DFT results

Au2La6NO [P21/c] was studied in r2SCAN+rVV10, where its zz component of the O electric-field-gradient tensor in its principal axis system equals 0.64 ×10²¹ V/m², its EFG asymmetry (O) equals 0.82, its O quadrupolar coupling constant C_Q (absolute value) equals 0.398 MHz, its highest zero-field quadrupole resonance frequency of the O nuclei equals 0.108 MHz, its zz component of the N electric-field-gradient tensor in its principal axis system equals -0.46 ×10²¹ V/m² and its EFG asymmetry (N) equals 0.96. Within r2SCAN, Ga2NbZn [I-4m2] is found to have a zz component of the Nb electric-field-gradient tensor in its principal axis system of -3.74 ×10²¹ V/m², an EFG asymmetry (Nb) of 0.00, a Nb quadrupolar coupling constant C_Q (absolute value) of 28.9 MHz, a highest zero-field quadrupole resonance frequency of the Nb nuclei of 4.82 MHz, a zz component of the Zn electric-field-gradient tensor in its principal axis system of -3.09 ×10²¹ V/m² and an EFG asymmetry (Zn) of 0.00. AlIr2Y2Zn [Ibam] was studied in r2SCAN, where its zz component of the Al electric-field-gradient tensor in its principal axis system equals -1.25 ×10²¹ V/m², its EFG asymmetry (Al) equals 0.77, its Al quadrupolar coupling constant C_Q (absolute value) equals 4.43 MHz and its highest zero-field quadrupole resonance frequency of the Al nuclei equals 1.22 MHz. Pd7ZnAs2 [I4/mmm] was studied in r2SCAN, where its zz component of the Zn electric-field-gradient tensor in its principal axis system equals -0.36 ×10²¹ V/m², its EFG asymmetry (Zn) equals 0.00, its Zn quadrupolar coupling constant C_Q (absolute value) equals 1.06 MHz, its highest zero-field quadrupole resonance frequency of the Zn nuclei equals 0.319 MHz, its zz component of the As electric-field-gradient tensor in its principal axis system equals -2.42 ×10²¹ V/m² and its EFG asymmetry (As) equals 0.00. Br8K3MgTl3 [R-3m] was studied in r2SCAN+rVV10, where its zz component of the Mg electric-field-gradient tensor in its principal axis system equals -0.014 ×10²¹ V/m², its EFG asymmetry (Mg) equals 0.00, its Mg quadrupolar coupling constant C_Q (absolute value) equals 0.065 MHz and its highest zero-field quadrupole resonance frequency of the Mg nuclei equals 0.020 MHz. Within r2SCAN+U, F4NpO2Tl2 [C2/m] is found to have a zz component of the F electric-field-gradient tensor in its principal axis system of 4.63 ×10²¹ V/m² and an EFG asymmetry (F) of 0.89. Al2GaPd5 [Pbam] was studied in r2SCAN, where its zz component of the Ga electric-field-gradient tensor in its principal axis system equals 5.12 ×10²¹ V/m², its EFG asymmetry (Ga) equals 0.69, its Ga quadrupolar coupling constant C_Q (absolute value) equals 21.2 MHz, its highest zero-field quadrupole resonance frequency of the Ga nuclei equals 11.4 MHz, its zz component of the Al electric-field-gradient tensor in its principal axis system equals 1.17 ×10²¹ V/m² and its EFG asymmetry (Al) equals 0.05. Within r2SCAN, Al2MgPt2Y [P-3m1] is found to have a zz component of the Y electric-field-gradient tensor in its principal axis system of -3.58 ×10²¹ V/m², an EFG asymmetry (Y) of 0.00, a zz component of the Mg electric-field-gradient tensor in its principal axis system of 0.00 ×10²¹ V/m², a zz component of the Al electric-field-gradient tensor in its principal axis system of 3.16 ×10²¹ V/m², an EFG asymmetry (Al) of 0.00 and an Al quadrupolar coupling constant C_Q (absolute value) of 11.2 MHz. Sr5Pt2Ag [I4/mcm] was studied in r2SCAN, where its zz component of the Ag electric-field-gradient tensor in its principal axis system equals -4.92 ×10²¹ V/m² and its EFG asymmetry (Ag) equals 0.00. AuRhY3 [P-1] was studied in r2SCAN, where its zz component of the Rh electric-field-gradient tensor in its principal axis system equals -6.72 ×10²¹ V/m² and its EFG asymmetry (Rh) equals 0.72. Within r2SCAN, Ba2In7Mg [P-4m2] is found to have a zz component of the Ba electric-field-gradient tensor in its principal axis system of 3.54 ×10²¹ V/m², an EFG asymmetry (Ba) of 0.79, a Ba quadrupolar coupling constant C_Q (absolute value) of 20.2 MHz, a highest zero-field quadrupole resonance frequency of the Ba nuclei of 11.1 MHz, a zz component of the Mg electric-field-gradient tensor in its principal axis system of -1.24 ×10²¹ V/m² and an EFG asymmetry (Mg) of 0.00. Within r2SCAN, β-H7LaNi5 is found to have a zz component of the La electric-field-gradient tensor in its principal axis system of 1.52 ×10²¹ V/m², an EFG asymmetry (La) of 0.00, a La quadrupolar coupling constant C_Q (absolute value) of 7.58 MHz and a highest zero-field quadrupole resonance frequency of the La nuclei of 1.62 MHz.